Computed values

When Ti at the Σ11 (332)[1-10] symmetric tilt grain boundary of fcc Al (substituting for Al 1.7 Å from the boundary plane, one solute atom per 1.12 nm²) is calculated with r²SCAN (remark: this method missed its lab check; may depend on the cell's size), the dopant or impurity segregation energy, bulk Al substitutional site as zero (negative if trapped) is -0.11 eV.